First-principles data

Task: estimate the PBE+D3(BJ) result for ordered LaAl₀.₇₅Ga₀.₂₅O₃ [R3̄] (remark: doubtful: it includes the strain energy of another functional's geometry).
Answer: alloy formation enthalpy from the R3̄c parent compounds LaGaO₃ and LaAlO₃ 4.603 meV atom⁻¹